{"formula": "BaSrZnSi", "sg": "#160", "case": "constrained to the BaSrZnAl lattice", "xc": "vdW-DF3-opt2", "calculated band gap [eV]": 0.0}
{"formula": "TaHfMoP3", "sg": "R3", "xc": "r2SCAN+SOC", "calculated band gap [eV]": 0.0}